Computed values

r2SCAN+rVV10 gives Sn2(SO4)F2·H2O (space group P21/c) an electron density-of-states effective mass of 2.0 m_e, a conduction-band effective DOS at 300 K of 7.1e+19 per cm³, a spacing of the two lowest CBs of 0.00 eV, a hole eff. mass of 3.6 m_e, a hole density-of-states effective mass of 3.8 m_e and a valence-band effective DOS at 300 K of 1.8e+20 per cm³.